First-principles data

| compound | symmetry | system | theory | electron effective mass [electron masses] |
|---|---|---|---|---|
| demicheleite-(Cl) (BiSCl) | Pnma | -4.5% uniaxial strain along [010], other dimensions held | PBE+D3(BJ) | 0.78 |